Formula	System	Theory	Remark	Result
perovskite-type SrTiO3 in which barium replaces 1 of the strontium atoms in 4 formula units	(001) film clamped to the lattice of SrRuO3, space group Pm	DFT-PBEsol	not checked against measurements; for one orientation of the dopants	strain energy relative to the unstrained cell 1.6 meV per formula unit; average in-plane stress σ_avg (> 0 for tension) -0.8 GPa; applied in-plane strain ε∥ (biaxial, tensile > 0) -0.45 %
rutile TiO2 with 2 Al for Ti and 1 O vacancy in 8 formula units	lowest arrangement found, (110) film clamped to the lattice of MoO2, space group P1	DFT (LDA)	not checked against measurements	strain energy relative to the unstrained cell 187.0 meV per formula unit; average in-plane stress σ_avg (> 0 for tension) -4.4 GPa; in-plane strain imposed via the basal lattice parameter (positive = tensile) 6.89 %; film in-plane strain set through cell parameter c (positive in tension) -5.78 %
rutile TiO2 supercell (8 formula units) containing 1 interstitial H plus 1 Al substituting for Ti	lowest arrangement found, (110) film clamped to the lattice of SnO2, space group P1	DFT-PBEsol	not checked against measurements	strain energy relative to the unstrained cell 284.5 meV per formula unit; average in-plane stress σ_avg (> 0 for tension) 15.8 GPa; in-plane strain imposed via the basal lattice parameter (positive = tensile) 3.97 %; film in-plane strain set through cell parameter c (positive in tension) 9.43 %
TiO2 (rutile)	(110) film at +1% biaxial strain, space group Imma	DFT (LDA)	not checked against measurements	strain energy relative to the unstrained cell 11.1 meV per formula unit; average in-plane stress σ_avg (> 0 for tension) 5.2 GPa
rutile-phase TiO2 with 1 substitutional Zr on the Ti sublattice per 8-formula-unit supercell	(110) film clamped to the lattice of MoO2, space group Cm	DFT-PBEsol	not checked against measurements; for one orientation of the dopants	strain energy relative to the unstrained cell 210.7 meV per formula unit; average in-plane stress σ_avg (> 0 for tension) -13.6 GPa; in-plane strain imposed via the basal lattice parameter (positive = tensile) 4.56 %; film in-plane strain set through cell parameter c (positive in tension) -6.96 %
SrSnO3 perovskite	(001) film at -2% biaxial strain, space group P21/m	DFT-PBEsol	not checked against measurements	strain energy relative to the unstrained cell 45.1 meV per formula unit; average in-plane stress σ_avg (> 0 for tension) -5.6 GPa
SrTiO3 perovskite	(111) film clamped to the lattice of CaRuO3, space group P-1	r2SCAN+rVV10	not checked against measurements	strain energy relative to the unstrained cell 59.7 meV per formula unit; average in-plane stress σ_avg (> 0 for tension) -8.2 GPa; applied in-plane strain ε∥ (biaxial, tensile > 0) -2.08 %
perovskite-type SrTiO3 in which barium replaces 3 of the strontium atoms in 4 formula units	lowest arrangement found, (001) film clamped to the lattice of SrVO3, space group P4mm	r2SCAN+rVV10	not checked against measurements; functionals give different forms of the perovskite cell; for one orientation of the dopants	strain energy relative to the unstrained cell 150.0 meV per formula unit; average in-plane stress σ_avg (> 0 for tension) -10.3 GPa; applied in-plane strain ε∥ (biaxial, tensile > 0) -4.02 %
TiO2 (rutile)	(101) film strained 25% of the way to the lattice of IrO2, space group P21/c	DFT-PBEsol	not checked against measurements; its symmetry isn't settled	strain energy relative to the unstrained cell 0.7 meV per formula unit; average in-plane stress σ_avg (> 0 for tension) -0.8 GPa; in-plane strain imposed via the basal lattice parameter (positive = tensile) -0.66 %; film in-plane strain set through cell parameter c (positive in tension) 1.83 %
perovskite SrTiO3 with 3 Ba for Sr in 4 formula units	lowest arrangement found, (111) film at -2% biaxial strain, space group Pm	r2SCAN+rVV10	not checked against measurements; for one orientation of the dopants	strain energy relative to the unstrained cell 52.3 meV per formula unit; average in-plane stress σ_avg (> 0 for tension) -7.4 GPa
anatase TiO2 with 1 Ti replaced by Zr in a supercell of 8 formula units	(001) film at 0% biaxial strain, space group P-42m	DFT-PBEsol	not checked against measurements	strain energy relative to the unstrained cell 0.0 meV per formula unit; average in-plane stress σ_avg (> 0 for tension) 0.0 GPa
TiO2 (rutile)	(111) film strained 50% of the way to the lattice of RhO2, space group Imma	DFT-PBEsol	not checked against measurements	strain energy relative to the unstrained cell 6.6 meV per formula unit; average in-plane stress σ_avg (> 0 for tension) -2.4 GPa; in-plane strain imposed via the basal lattice parameter (positive = tensile) -1.37 %; film in-plane strain set through cell parameter c (positive in tension) 2.39 %
Al-substituted rutile TiO2 (16-f.u. supercell, 2 Al_Ti, 1 oxygen vacancy)	lowest arrangement found, (110) film strained 50% of the way to the lattice of SnO2, space group Cm	DFT-PBEsol	not checked against measurements; the rutile cell can't hold a distortion that may lower it; for one orientation of the dopants	strain energy relative to the unstrained cell 96.1 meV per formula unit; average in-plane stress σ_avg (> 0 for tension) 12.0 GPa; in-plane strain imposed via the basal lattice parameter (positive = tensile) 2.06 %; film in-plane strain set through cell parameter c (positive in tension) 4.75 %
SrTiO3 perovskite	(001) film at -0.5% biaxial strain, space group I4cm	r2SCAN+rVV10	not checked against measurements	strain energy relative to the unstrained cell 1.4 meV per formula unit; average in-plane stress σ_avg (> 0 for tension) -1.1 GPa
Ruddlesden-Popper Sr2TiO4	(001) film at +2% biaxial strain, space group I4/mmm	r2SCAN+rVV10	not checked against measurements	strain energy relative to the unstrained cell 63.3 meV per formula unit; average in-plane stress σ_avg (> 0 for tension) 5.1 GPa
rutile-phase TiO2 with 1 substitutional Ge on the Ti sublattice per 8-formula-unit supercell	(110) film clamped to the lattice of RuO2, space group Cm	DFT (LDA)	not checked against measurements; for one orientation of the dopants	strain energy relative to the unstrained cell 98.4 meV per formula unit; average in-plane stress σ_avg (> 0 for tension) 7.9 GPa; in-plane strain imposed via the basal lattice parameter (positive = tensile) -2.26 %; film in-plane strain set through cell parameter c (positive in tension) 5.53 %
perovskite SrTiO3:La,Al (1 La_Sr + 1 Al_Ti per 4 f.u.)	lowest arrangement found, (001) film clamped to the lattice of SrMoO3, space group P1	DFT-PBEsol	not checked against measurements; for one orientation of the dopants	strain energy relative to the unstrained cell 66.5 meV per formula unit; average in-plane stress σ_avg (> 0 for tension) 6.5 GPa; applied in-plane strain ε∥ (biaxial, tensile > 0) 2.37 %
perovskite SrTiO3 with 3 Ba for Sr in 4 formula units	lowest arrangement found, (111) film clamped to the lattice of SrRuO3, space group Pm	r2SCAN+rVV10	not checked against measurements; for one orientation of the dopants	strain energy relative to the unstrained cell 37.5 meV per formula unit; average in-plane stress σ_avg (> 0 for tension) -6.2 GPa; applied in-plane strain ε∥ (biaxial, tensile > 0) -1.72 %
BaSnO3 perovskite	(001) film at +3% biaxial strain, space group Fmmm	DFT-PBEsol	not checked against measurements; its symmetry isn't settled	strain energy relative to the unstrained cell 103.9 meV per formula unit; average in-plane stress σ_avg (> 0 for tension) 7.5 GPa
perovskite SrTiO3:La,Al (1 La_Sr + 1 Al_Ti per 4 f.u.)	lowest arrangement found, (111) film at 0% biaxial strain, space group P1	DFT (LDA)	not checked against measurements; for one orientation of the dopants	strain energy relative to the unstrained cell 1.0 meV per formula unit; average in-plane stress σ_avg (> 0 for tension) 0.0 GPa
anatase TiO2 with 1 Si for Ti in 8 formula units	(001) film at +2% biaxial strain, space group P-42m	r2SCAN+rVV10	not checked against measurements	strain energy relative to the unstrained cell 26.8 meV per formula unit; average in-plane stress σ_avg (> 0 for tension) 6.4 GPa
perovskite GdScO3	(001) film at -2% biaxial strain, space group P21/m	DFT (LDA)	not checked against measurements	strain energy relative to the unstrained cell 48.1 meV per formula unit; average in-plane stress σ_avg (> 0 for tension) -6.6 GPa
Al-substituted rutile TiO2 (8-f.u. supercell, 2 Al_Ti, 1 oxygen vacancy)	lowest arrangement found, (101) film at 0% biaxial strain, space group Cm	r2SCAN+rVV10	not checked against measurements	strain energy relative to the unstrained cell 0.0 meV per formula unit; average in-plane stress σ_avg (> 0 for tension) 0.0 GPa
perovskite CaTiO3	(110) film clamped to the lattice of SrRuO3, space group Pna21	r2SCAN+rVV10	not checked against measurements	strain energy relative to the unstrained cell 55.1 meV per formula unit; average in-plane stress σ_avg (> 0 for tension) 6.2 GPa; applied in-plane strain ε∥ (biaxial, tensile > 0) 2.65 %